First-principles data

* LaTi2Ir3 (P4/mmm): DFT-r2SCAN (remark: doubtful) electronic density of states near the Fermi level (within about 0.2 eV) 0.304 states/eV per atom
* half-Heusler MgCuSb: DFT (LDA) electronic density of states near the Fermi level (within about 0.2 eV) 0.140 states/eV per atom
* tetragonal Co3GaAl2 (P4/mmm, #123): rSCAN electronic density of states near the Fermi level (within about 0.2 eV) 0.472 states/eV per atom
* ZnLaPtAu (R3m): DFT-PBEsol electronic density of states near the Fermi level (within about 0.2 eV) 0.430 states/eV per atom, mean Fermi velocity ⟨v_F⟩ 6.162 10⁵ m/s, G_H 34.78 GPa, modulus of elasticity (Hill average) 93.61 GPa, elastic modulus C11 163.1 GPa, elastic modulus C12 87.27 GPa